Calculated properties

We ran HSE06 on ordered PdIn0.5Ga0.5 (P4/mmm) (remark: doubtful) and found that its mean density of states in a window of roughly ±0.2 eV centred on E_F is 0.274 states/eV per atom and its Fermi-surface average of v_F is 9.924 10⁵ m/s.
When ordered Sr0.5Ca0.5F2 (P4/mmm) is calculated with PBEsol, the formation enthalpy is -4.0 eV atom⁻¹.
When ordered Ta0.5Nb0.5Mo4 (Cmmm) (+2% biaxial strain in the (001) plane, other dimensions held) is calculated with LDA (remark: doubtful), the mean density of states in a window of roughly ±0.2 eV centred on E_F is 0.519 states/eV per atom.
We ran HSE06 on Sc2ZrIn (P4/mmm) (-2% biaxial strain in the (001) plane) (remark: without LO-TO splitting) and found that its top zone-centre optical mode is 201 cm⁻¹.
When Nb7Au (P4/mmm) (at 4 GPa) is calculated with HSE06, the atomic volume is 17 Å³ per atom.
We ran r2SCAN on AgGaAl5 (P4/mmm) and found that its formation enthalpy is 0.1 eV atom⁻¹.
We ran LDA (VWN) on cubic perovskite CsCaCl3 (Pm-3m) and found that its calculated direct gap E_g,dir is 5.226 eV.
When CaSnF6 (P312) (at 16 GPa) is calculated with LDA, the lowest zone-center optical phonon frequency (negative if imaginary) is -50.17 cm⁻¹, the average ε_∞ is 2.446, the mean long-wavelength refractive index is 1.564 and the Δn (n_e − n_o) is 0.023.
When ordered Mg0.2Cd0.4Hg0.4Se (I-4m2) is calculated with HSE06, the lowest zone-center optical phonon frequency (negative if imaginary) is 23.34 cm⁻¹.
We ran PBEsol on Mg2InSbN4 (Pmn2_1) (remark: doubtful) and found that its ε_s is 10.
We ran vdW-DF-cx on SrPb5Se6 (C2/m) and found that its calculated bandgap energy is 1.0 eV.
We ran r2SCAN on SrLaNi2N2 (P-4m2) and found that its formation enthalpy is -0.8 eV atom⁻¹.
We ran rev-vdW-DF2 on CsVN2 (Fd-3m) and found that its maximum phonon frequency at Γ (simulation cell) is 1006 cm⁻¹.
We ran PBEsol+SOC on CoAu (P4/nmm) and found that its mean density of states in a window of roughly ±0.2 eV centred on E_F is 0.829 states/eV per atom, its largest on-site spin moment is 1.661 μB and its maximum absolute m_orb over all atomic sites is 0.058 μB.
When ordered Cu2CdSi0.5Ge0.5S4 (Pm) is calculated with SevenNet-l3i5 (machine-learned potential) (remark: without LO-TO splitting), the top zone-centre optical mode is 474 cm⁻¹.
We ran r2SCAN on RbClF (I4/mmm) and found that its formation enthalpy is -2.0 eV atom⁻¹.
When SrC6 (R-3m) is calculated with LDA, the lowest zone-center optical phonon frequency (negative if imaginary) is 73.50 cm⁻¹.
When ordered PbHgS1.5Se0.5 (R-3m) is calculated with HSE06, the atomic volume is 24 Å³ per atom.
We ran r2SCAN on ZnPb4SSe4 (Imm2) and found that its lowest zone-center optical phonon frequency (negative if imaginary) is -111.5 cm⁻¹.
When AlSe (R-3m) (on the lattice of AlTe) is calculated with vdW-DF2, the calculated direct gap E_g,dir is 0.370 eV.
We ran PBEsol on TaCoRh (C2/m) and found that its mean density of states in a window of roughly ±0.2 eV centred on E_F is 0.754 states/eV per atom, its G_H is 99.93 GPa, its isotropic Young's modulus in the Voigt–Reuss–Hill (VRH) scheme is 266.6 GPa, its Poisson's ratio from the Hill-averaged bulk and shear moduli is 0.334, its longitudinal wave speed c_L in a polycrystal is 5.357 km/s and its polycrystalline shear wave velocity is 2.675 km/s.
When TaSe2H (R3m) is calculated with LDA, the calculated direct gap E_g,dir is 1.801 eV.
We ran HSE06 on LiCa2AgBr6 (R3) (+4.5% uniaxial strain along [1-100], other dimensions held) and found that its lowest zone-center optical phonon frequency (negative if imaginary) is 22.12 cm⁻¹.
We ran PET-OMat-S (machine-learned potential) on LaY3Sb2Se2 (Pm) and found that its polycrystalline shear wave velocity is 2.366 km/s and its Debye temperature from elastic constants is 258.0 K.